Computed values

- Mg3Y3PdCu2 (P-62m): SevenNet-0 (machine-learned potential) E_f -0.38 eV per atom
- Nb12Al5SiC6 (P-62m): WC (remark: doubtful: it includes the strain energy of another functional's geometry) E_f -0.59 eV per atom
- TiMo2Ge6 (C222): PET-OMat-S (machine-learned potential) E_f -0.22 eV per atom
- YZr4N4 (I4/m): WC (remark: doubtful: it includes the strain energy of another functional's geometry) E_f -1.95 eV per atom
- Sc5Bi2Sb2Te (C2/m): PBEsol E_f -0.95 eV per atom
- CoPt4Cu5 (P-1): r2SCAN+rVV10 E_f -0.13 eV per atom
- cadmium monosulfide (R3m): r2SCAN E_f -0.83 eV per atom; vs measured: CdS (P63mc): formation enthalpy = -161.9 kJ/mol, or -0.839 eV/atom (single crystal, 298 K)
- Ba2Ir3O8 (C2/m): r2SCAN E_f -1.57 eV per atom
- Pt3TeS4Se (R3): rMS-RPBEl (remark: doubtful: it includes the strain energy of another functional's geometry) E_f -0.24 eV per atom
- Pb6Te3SeS2 (Pmmm): r2SCAN E_f -0.56 eV per atom
- YSbS3 (P21/m): PET-OMAD-S (machine-learned potential) E_f -1.21 eV per atom
- VMoP2 (P-3m1): vdW-DF3-opt1 (remark: doubtful: it includes the strain energy of another functional's geometry) E_f -0.79 eV per atom
- InAl5N3As3 (Cm): HSE06 (remark: doubtful: it includes the strain energy of another functional's geometry) E_f -0.55 eV per atom
- ZrNiSi (P63mc): HSE06 (remark: doubtful: it includes the strain energy of another functional's geometry) E_f -0.94 eV per atom
- Pb2CdTe3 (P-3m1): PBEsol E_f -0.33 eV per atom
- Ga2Al2NP3 (R3m): HSE06 E_f -0.55 eV per atom
- Sr2BiF2 (I4/mmm): PBEsol E_f -2.73 eV per atom
- WMnFeAl (F-43m): HSE06 (remark: doubtful: it includes the strain energy of another functional's geometry) E_f 0.35 eV per atom
- Ga7As5Sb2 (R3m): r2SCAN+rVV10 E_f -0.34 eV per atom
- Mg3ZnGa2P2N8 (P1): PBEsol E_f -0.80 eV per atom
- CaPdO3 (P6322): PBEsol E_f -1.55 eV per atom
- CdSnAsSb (I212121): PBEsol E_f -0.02 eV per atom
- TaAlCo2Cu2 (Imm2): r2SCAN E_f -0.03 eV per atom
- BaSnCuSe3 (P21/m): r2SCAN E_f -0.99 eV per atom